anatase (titania), carbon interstitial (C$_{i}$), μ$_{i}$ = μ$_{i}$(pure element) for every species
functional: HSE06
remark: a lower state may be missing; not checked against measurements
formation energy (E$_{F}$ = E$_{g}$/2): -2.38 eV
thermodynamically stable charge state at E$_{F}$ = E$_{VBM}$ + E$_{g}$/2: 4 e
E$_{f}$(q = +4, E$_{F}$ = E$_{VBM}$): -9.74 eV

CuAu-ordered Ga$_{0.5}$Al$_{0.5}$As, tantalum interstitial (Ta$_{i}$), atomically ordered alloy, each species in equilibrium with its pure elemental phase
functional: HSE06
remark: a lower state may be missing; a hybrid suits this metal reservoir poorly; not checked against measurements
formation energy (E$_{F}$ = E$_{g}$/2): 3.63 eV
thermodynamically stable charge state at E$_{F}$ = E$_{VBM}$ + E$_{g}$/2: 1 e
E$_{f}$(q = +2, E$_{F}$ = E$_{VBM}$): 1.79 eV
E$_{f}$(q = +1, E$_{F}$ = E$_{VBM}$): 2.70 eV
E$_{f}$(q = 0, E$_{F}$ = E$_{VBM}$): 4.03 eV